* RbAg$_2$PSe$_4$ (space group I222): r²SCAN+rVV10 shifted to the HSE06 gap long-wavelength refractive index 2.50, high-frequency dielectric constant 6.24, optical constant n at 589 nm 2.72, static electronic birefringence 0.171, birefringence at a wavelength of 589 nm 0.210, photon energy at which the direct absorption coefficient reaches 1 μm⁻¹ 2.49 eV